Simulation summary

C on Se's site beside a vacancy of Se across the layer in free-standing monolayer 2H-MoSe2
functional: rev-vdW-DF2
remark: not checked against measurements
binding energy (positive if they attract) (between neutral defects): 1.17 eV

Nb on W's site beside C on S's site in free-standing monolayer 2H-WS2
functional: r2SCAN+rVV10
remark: not checked against measurements
binding energy (positive if they attract) (between neutral defects): -0.04 eV